DFT results

Task: estimate the HISS result for a (110)-oriented YAlC surface (space group Cmcm) (film 16.2 angstroms in thickness).
Answer: computed band gap Eg 0.00 eV

Task: estimate the HSEsol result for a (100)-oriented BaMgBiH surface (space group P4/nmm) (film 9.4 angstroms in thickness).
Answer: computed band gap Eg 1.54 eV